| Formula | Symmetry | Case | Theory | Remark | Result |
|---|---|---|---|---|---|
| LiMgBN2 | I-4m2 | - | HSEsol | - | calculated bandgap 3.75 eV |
| CTe<sub>2</sub> (carbon ditelluride) | No. 136 | - | r²SCAN+D3(BJ) | - | calculated E<sub>g</sub> (direct) 1.675 eV |
| intermetallic V<sub>5</sub>Ru<sub>4</sub>Co | No. 123 | - | r2SCAN | - | N(E) within ~0.2 eV of E<sub>F</sub> 0.888 states/eV per atom; spin polarization near E<sub>F</sub> 69.65 %; largest on-site spin moment 1.506 Bohr magnetons |
| Sc<sub>2</sub>MnCdC (scandium manganese cadmium carbide) | No. 123 | - | LDA | not the ground state; doubtful | bulk modulus B 142 GPa |
| intermetallic Y<sub>3</sub>FeMg<sub>5</sub> | No. 189 | at the lattice parameters of Y<sub>3</sub>FeIn<sub>5</sub> | HISS | - | calculated bandgap 0.00 eV |
| Hg<sub>3</sub>Zn<sub>5</sub>S<sub>6</sub>Se<sub>2</sub> | No. 156 | - | r2SCAN | - | a-axis length 3.959 Å; c 26.63 Å; crystal density 5.875 g/cm³; average nearest-neighbor distance 2.403 Å |
| KZnCoH<sub>6</sub> (potassium zinc cobalt hydride) | No. 149 | external pressure of 20 GPa | r2SCAN | - | mean atomic volume 7.6 Å³/atom |
| Sr2FeCuO4 | C2/m | at 4.5 GPa | AK13 | - | largest on-site spin moment 2.763 Bohr magnetons |
| MgCdSn<sub>2</sub>O<sub>4</sub> (magnesium cadmium tin oxide) | No. 25 | - | r²SCAN+rVV10 | - | average electron effective mass 0.40 m_e |
| intermetallic Ba<sub>2</sub>PtPdPb<sub>4</sub> | No. 38 | - | PET-MAD-S 1.6 (machine-learned potential) | - | mean atomic volume 29.1 Å³/atom |
| intermetallic Ga<sub>3</sub>Cd<sub>2</sub> | No. 166 | - | PBEsol | doubtful | N(E) within ~0.2 eV of E<sub>F</sub> 0.353 states/eV per atom |
| Ba<sub>2</sub>AgHg<sub>4</sub>Sb<sub>3</sub> (barium silver mercury antimonide) | No. 115 | at the lattice parameters of Ba<sub>2</sub>AgAu<sub>4</sub>Sb<sub>3</sub> | HSE06 | - | calculated bandgap 0.00 eV |
| InSnO<sub>3</sub> (indium tin oxide) | No. 162 | - | r2SCAN | - | a-axis length 5.490 Å; c 6.592 Å; crystal density 5.434 g/cm³; average nearest-neighbor distance 2.021 Å; distance from oxygen to the closest atom in its first coordination shell 1.985 Å; longest O–neighbour distance in the first coordination sphere 2.166 Å |
| KBiF₆ | #148 | - | HSE06 | - | c<sub>33</sub> 18.17 GPa; c<sub>44</sub> 5.24 GPa; ν<sub>VRH</sub> 0.314; longitudinal wave speed c<sub>L</sub> in a polycrystal 2.058 km/s; v<sub>t</sub> (polycrystal) 1.073 km/s; Debye temperature derived from elastic moduli 139.1 K |
| Li<sub>7</sub>TaO<sub>6</sub> (lithium tantalum oxide) | No. 146 | - | HSE06 | - | absorption edge at α = 10 μm⁻¹ 6.437 eV; optical reflectance for 589 nm light 7.822 %; optical constant n at 589 nm 1.776; extinction coefficient k at 589 nm 0.000; optical constant n at 193 nm 2.593; extinction coefficient k at 193 nm 0.121 |
| intermetallic MnPt<sub>6</sub>Ni<sub>5</sub> | No. 71 | - | PBEsol | - | calculated bandgap 0.00 eV |
| Co3Al2Se6 | R3 | spins up-up-down | PBEsol | - | average nearest-neighbor distance 2.304 Å |
| C22H15Br2O6P | P1 | - | HSE06+D3(BJ) | - | calculated E<sub>g</sub> (direct) 4.384 eV |
| TaZr3SnO10 | R3m | - | MACE-MPA-0 (machine-learned potential) | - | min. optical phonon freq. at Γ (imag. as negative) 58.37 1/cm |
| MgZnSiAl2 | I4mm | +2% uniaxial strain along [110] | r2SCAN | doubtful | optical constant n at 193 nm 0.364 |
| Ag<sub>3</sub>POTe<sub>3</sub> | No. 8 | - | MACE-MPA-0 (machine-learned potential) | - | min. optical phonon freq. at Γ (imag. as negative) 20.46 1/cm |
| Ta<sub>2</sub>NbTe<sub>4</sub> (tantalum niobium telluride) | No. 6 | - | LDA | - | calculated bandgap 0.00 eV |
| C6H18N8O6S2 | P-1 | -2.4% biaxial strain in the (001) plane | HSE06+D3 | - | calculated E<sub>g</sub> (direct) 4.283 eV; E(ε) − E(0) 1.731 meV atom⁻¹; average in-plane stress (tensile positive) -0.998 GPa |
| Cu<sub>4</sub>Al<sub>4</sub>Se<sub>7</sub>S | No. 44 | - | r2SCAN | - | average electron effective mass 0.18 m_e |
| D019 MoCo<sub>3</sub> | - | (0001) plane strained biaxially by +1% | r2SCAN | - | N(E) within ~0.2 eV of E<sub>F</sub> 0.699 states/eV per atom; spin polarization near E<sub>F</sub> 21.74 %; largest on-site spin moment 0.833 Bohr magnetons |
| NiAgPd2In2 | P3m1 | +2% biaxial strain in the (11-20) plane, other dimensions held | r2SCAN | doubtful | E(ε) − E(0) 11.41 meV atom⁻¹ |
| Nb<sub>3</sub>BC<sub>3</sub> | No. 44 | - | PET-OMat-S (machine-learned potential) | - | bulk modulus B 270 GPa |
| intermetallic TaCo<sub>2</sub>Al<sub>5</sub> | No. 139 | - | r2SCAN | - | bulk modulus B 162 GPa |
| intermetallic Ni<sub>4</sub>Au<sub>5</sub> | No. 139 | - | PBEsol | doubtful | spin polarization near E<sub>F</sub> -49.09 % |
| intermetallic Cr<sub>3</sub>Ru | No. 63 | - | PBEsol | doubtful | mean atomic volume 11.9 Å³/atom |
| Lu<sub>3</sub>CAs | No. 63 | - | r2SCAN | - | mean atomic volume 19.8 Å³/atom |
| TiNbRu2Co2 | Imm2 | +1.5% biaxial strain in the (010) plane | HSE12s | - | N(E) within ~0.2 eV of E<sub>F</sub> 0.777 states/eV per atom; E(ε) − E(0) 5.900 meV atom⁻¹; average in-plane stress (tensile positive) 3.140 GPa |